[r2SCAN] amorphous InGaZnO4 of low density (5.53 g/cm³), O atom (neighbours Ga at 1.82 Å (which has 4 O), In at 2.13 Å (3 O), In at 2.20 Å (6 O); 2.95 Å from the defect) at an O vacancy holding one H (charge -1; as H on metal; the missing O was bonded to 2 In and 1 Zn; nearest metals Zn at 1.7 Å, In at 1.7 Å, In at 2.3 Å, Zn at 3.2 Å and In at 3.3 Å) (remark: such values missed their lab check; a learned potential made the glass; metals trap two of the electrons, and in HSE06 such forms are almost never as stable as charge +1): quadrupole coupling C_Q of ¹⁷O = 5.60 MHz, field-gradient asymmetry η = 0.33
[LAK on r²SCAN geometries] amorphous In-Ga-Zn oxide (In:Ga:Zn = 10:1:1), O atom (bonded to 3 In; 2.87 Å from the defect) at interstitial H (charge +1; as a hydroxyl; nearest metals In at 2.7 Å, In at 2.7 Å, In at 2.8 Å, In at 2.8 Å and In at 2.9 Å) (remark: such values missed their lab check; a learned potential made the glass): quadrupole coupling C_Q of ¹⁷O = 4.78 MHz
[HSE06 on r²SCAN geometries] In-Ga-Zn oxide (amorphous, 2:2:1 metal atomic ratio), O atom (bonded to 2 In, 1 Ga and 1 Zn; to 1 In, 1 Ga and 1 Zn without the defect; 3.24 Å from the defect) at interstitial H (charge -1; as a hydroxyl; nearest metals Ga at 2.4 Å, In at 2.6 Å, In at 2.7 Å, In at 3.2 Å and In at 3.2 Å) (remark: such values missed their lab check; a learned potential made the glass; metals trap two of the electrons, and in HSE06 such forms are almost never as stable as charge +1; includes a lasting rearrangement of the glass): quadrupole coupling C_Q of ¹⁷O = 2.90 MHz
[LAK on r²SCAN geometries] amorphous In-Ga-Zn oxide (In:Ga:Zn = 2:1:2), O atom (bonded to 1 In, 1 Ga and 1 Zn at 1.83 to 2.11 Å), defect-free, quenched sample 1 (remark: such values missed their lab check; a learned potential made the glass): quadrupole coupling C_Q of ¹⁷O = 4.64 MHz
[LAK on r²SCAN geometries] amorphous In-Ga oxide (In:Ga = 1:1), O atom (bonded to 2 In and 1 Ga; to 3 In and 1 Ga without the defect; 2.19 Å from the defect) at an O vacancy (charge +2; the missing O was bonded to 2 In and 1 Ga; nearest metals In at 2.2 Å, In at 2.2 Å, Ga at 2.3 Å, Ga at 3.5 Å and Ga at 3.5 Å) (remark: such values missed their lab check; a learned potential made the glass): quadrupole coupling C_Q of ¹⁷O = 4.95 MHz
[HSE06 on r²SCAN geometries] In-Ga-Zn oxide (amorphous, 1:1:2 metal atomic ratio), O atom (bonded to 1 In and 3 Zn; 3.19 Å from the defect) at interstitial H (charge -1; as H on metal; nearest metals Ga at 1.7 Å, In at 1.9 Å, Zn at 2.7 Å, In at 3.1 Å and Zn at 3.2 Å) (remark: such values missed their lab check; a learned potential made the glass; usually not the lowest form at this charge): quadrupole coupling C_Q of ¹⁷O = 2.36 MHz
[HSE06 on r²SCAN geometries] a-GaZnO (Ga:Zn = 1:5), O atom (bonded to 2 Ga and 1 Zn; 3.10 Å from the defect) at an O vacancy holding one H (charge -1; as H on metal; the missing O was bonded to 1 Ga and 2 Zn; nearest metals Zn at 1.8 Å, Zn at 2.1 Å, Zn at 2.7 Å, Zn at 2.7 Å and Ga at 2.9 Å) (remark: such values missed their lab check; a learned potential made the glass; metals trap two of the electrons, and in HSE06 such forms are almost never as stable as charge +1): quadrupole coupling C_Q of ¹⁷O = 4.74 MHz
[LAK on r²SCAN geometries] a-GaZnO (Ga:Zn = 1:2), O atom (bonded to 1 Ga and 3 Zn; 3.66 Å from the defect) at an O vacancy holding two H (charge 0; as two H on metals; the missing O was bonded to 2 Ga and 1 Zn; nearest metals Ga at 1.8 Å, Zn at 2.0 Å, Zn at 2.5 Å, Zn at 2.6 Å and Zn at 3.5 Å) (remark: such values missed their lab check; a learned potential made the glass; includes a lasting rearrangement of the glass; the sign means little, as η is near 1): quadrupole coupling C_Q of ¹⁷O = -2.86 MHz
[r²SCAN with semicore states] a-InZnO (In:Zn = 1:1), O atom (bonded to 3 In and 1 Zn at 2.13 to 2.19 Å), defect-free, quenched sample 1 (remark: such values missed their lab check; a learned potential made the glass): quadrupole coupling C_Q of ¹⁷O = 2.91 MHz
[r2SCAN] amorphous In-Ga-Zn oxide (In:Ga:Zn = 1:1:4), O atom (bonded to 2 In and 2 Zn at 1.97 to 2.19 Å), defect-free, quenched sample 2 (remark: such values missed their lab check; a learned potential made the glass): quadrupole coupling C_Q of ¹⁷O = 1.81 MHz, field-gradient asymmetry η = 0.41
[LAK on r²SCAN geometries] In-Ga-Zn oxide (amorphous, 4:1:1 metal atomic ratio), O atom (bonded to 3 In and 1 Zn; 3.47 Å from the defect) at interstitial H (charge -1; as H on metal; nearest metals Zn at 1.8 Å, In at 1.8 Å, In at 2.8 Å, Ga at 2.9 Å and In at 3.0 Å) (remark: such values missed their lab check; a learned potential made the glass; usually not the lowest form at this charge): quadrupole coupling C_Q of ¹⁷O = 2.08 MHz
[r2SCAN] amorphous In-Zn oxide (In:Zn = 1:5), O atom (bonded to 2 In and 2 Zn; 2.61 Å from the defect) at an O vacancy (charge 0; the missing O was bonded to 3 In and 2 Zn; nearest metals In at 1.5 Å, Zn at 2.2 Å, Zn at 2.3 Å, In at 2.6 Å and In at 2.6 Å) (remark: such values missed their lab check; a learned potential made the glass; the sign means little, as η is near 1): quadrupole coupling C_Q of ¹⁷O = -2.75 MHz, field-gradient asymmetry η = 0.95
[LAK on r²SCAN geometries] In-Ga-Zn oxide (amorphous, 2:1:1 metal atomic ratio), O atom (of a hydroxyl; neighbours Zn at 2.10 Å (which has 4 O), In at 2.21 Å (5 O), In at 2.28 Å (5 O); H at 1.007 Å; 1.01 Å from the defect) at interstitial H (charge +1; as a hydroxyl; nearest metals Ga at 2.5 Å, Zn at 2.6 Å, In at 2.7 Å, Zn at 2.8 Å and In at 3.0 Å) (remark: such values missed their lab check; a learned potential made the glass; includes a lasting rearrangement of the glass; the sign means little, as η is near 1): quadrupole coupling C_Q of ¹⁷O = 3.97 MHz, field-gradient asymmetry η = 0.91
[HSE06 on r²SCAN geometries] In-Ga-Zn oxide (amorphous, 4:2:3 metal atomic ratio), O atom (bonded to 3 In and 1 Zn; to 3 In without the defect; 2.54 Å from the defect) at an O vacancy holding one H (charge +1; as H on metal; the missing O was bonded to 1 In, 1 Ga and 1 Zn; nearest metals Ga at 2.0 Å, Zn at 2.0 Å, In at 2.2 Å, In at 3.2 Å and In at 3.3 Å) (remark: such values missed their lab check; a learned potential made the glass; includes a lasting rearrangement of the glass): quadrupole coupling C_Q of ¹⁷O = -2.00 MHz
[r2SCAN] a-GaZnO (Ga:Zn = 5:1), O atom (bonded to 2 Ga and 2 Zn; 2.83 Å from the defect) at an O vacancy holding one H (charge +1; as H on metal; the missing O was bonded to 3 Ga; nearest metals Ga at 2.0 Å, Ga at 2.4 Å, Ga at 2.5 Å, Ga at 3.1 Å and Zn at 3.5 Å) (remark: such values missed their lab check; a learned potential made the glass): quadrupole coupling C_Q of ¹⁷O = -3.44 MHz, field-gradient asymmetry η = 0.51
[HSE06 on r²SCAN geometries] In-Ga-Zn oxide (amorphous, 2:3:1 metal atomic ratio), O atom (of a hydroxyl; neighbours Ga at 1.91 Å (which has 5 O), In at 2.16 Å (6 O); H at 0.979 Å; 0.98 Å from the defect) at interstitial H (charge +1; as a hydroxyl; nearest metals Ga at 2.4 Å, Ga at 2.7 Å, In at 2.7 Å, Zn at 2.8 Å and Ga at 2.9 Å) (remark: such values missed their lab check; a learned potential made the glass; the sign means little, as η is near 1): quadrupole coupling C_Q of ¹⁷O = -5.76 MHz, field-gradient asymmetry η = 0.93
[r2SCAN] a-InZnO (In:Zn = 1:2), O atom (bonded to 1 In and 2 Zn at 1.84 to 2.05 Å), defect-free, quenched sample 1 (remark: such values missed their lab check; a learned potential made the glass): quadrupole coupling C_Q of ¹⁷O = 4.78 MHz, field-gradient asymmetry η = 0.44
[r²SCAN with semicore states] In-Ga-Zn oxide (amorphous, 1:2:1 metal atomic ratio), O atom (bonded to 1 In and 2 Ga at 1.80 to 2.12 Å), defect-free, quenched sample 2 (remark: such values missed their lab check; a learned potential made the glass): quadrupole coupling C_Q of ¹⁷O = 4.40 MHz
[LAK on r²SCAN geometries] In-Ga-Zn oxide (amorphous, 5:1:6 metal atomic ratio), O atom (bonded to 1 In and 3 Zn; 2.66 Å from the defect) at an O vacancy (charge 0; the missing O was bonded to 1 In and 3 Zn; nearest metals In at 1.5 Å, Zn at 1.5 Å, Zn at 2.4 Å, Zn at 2.9 Å and In at 3.5 Å) (remark: such values missed their lab check; a learned potential made the glass; it may ionize in a larger cell): quadrupole coupling C_Q of ¹⁷O = 3.18 MHz
[HSE06 on r²SCAN geometries] Ga2O3 (amorphous), O atom (bonded to 3 Ga; 3.86 Å from the defect) at an O vacancy (charge 0; the missing O was bonded to 4 Ga; nearest metals Ga at 1.4 Å, Ga at 2.0 Å, Ga at 2.1 Å, Ga at 2.2 Å and Ga at 3.4 Å) (remark: such values missed their lab check; a learned potential made the glass): quadrupole coupling C_Q of ¹⁷O = 5.55 MHz
[r²SCAN with semicore states] a-InGaO (In:Ga = 3:1), O atom (bonded to 3 In at 2.07 to 2.26 Å), defect-free, quenched sample 2 (remark: such values missed their lab check; a learned potential made the glass): quadrupole coupling C_Q of ¹⁷O = 2.46 MHz
[LAK on r²SCAN geometries] In2O3 (amorphous), O atom (bonded to 3 In; to 4 In without the defect; 1.99 Å from the defect) at an O vacancy (charge +2; the missing O was bonded to 4 In; nearest metals In at 2.0 Å, In at 2.4 Å, In at 2.5 Å, In at 2.7 Å and In at 3.2 Å) (remark: such values missed their lab check; a learned potential made the glass; includes a lasting rearrangement of the glass): quadrupole coupling C_Q of ¹⁷O = 4.39 MHz
[r2SCAN] In-Ga-Zn oxide (amorphous, 3:1:1 metal atomic ratio), O atom (bonded to 3 In and 1 Zn; 3.93 Å from the defect) at interstitial H (charge -1; as a hydroxyl; nearest metals In at 2.5 Å, Zn at 2.7 Å, In at 2.7 Å, In at 2.8 Å and Zn at 3.1 Å) (remark: such values missed their lab check; a learned potential made the glass; it may ionize in a larger cell; metals trap two of the electrons, and in HSE06 such forms are almost never as stable as charge +1; the sign means little, as η is near 1): quadrupole coupling C_Q of ¹⁷O = 2.01 MHz, field-gradient asymmetry η = 0.95
[r²SCAN with semicore states] amorphous In-Ga-Zn oxide (In:Ga:Zn = 3:2:1), O atom (bonded to 3 In at 2.05 to 2.20 Å), defect-free, quenched sample 1 (remark: such values missed their lab check; a learned potential made the glass): quadrupole coupling C_Q of ¹⁷O = 3.95 MHz
[HSE06 on r²SCAN geometries] In-Ga-Zn oxide (amorphous, 1:3:6 metal atomic ratio), O atom (bonded to 1 Ga and 2 Zn; 3.12 Å from the defect) at an O vacancy (charge 0; the missing O was bonded to 2 Ga and 2 Zn; nearest metals Ga at 1.4 Å, Ga at 1.6 Å, Zn at 2.1 Å, Zn at 2.5 Å and Zn at 3.3 Å) (remark: such values missed their lab check; a learned potential made the glass): quadrupole coupling C_Q of ¹⁷O = 5.71 MHz
[HSE06 on r²SCAN geometries] In-Ga-Zn oxide (amorphous, 5:1:3 metal atomic ratio), O atom (bonded to 3 In and 1 Zn; 2.80 Å from the defect) at an O vacancy holding one H (charge +1; as H on metal; the missing O was bonded to 3 In and 1 Zn; nearest metals In at 2.0 Å, In at 2.2 Å, Zn at 2.2 Å, In at 2.7 Å and In at 3.5 Å) (remark: such values missed their lab check; a learned potential made the glass; the sign means little, as η is near 1): quadrupole coupling C_Q of ¹⁷O = 1.45 MHz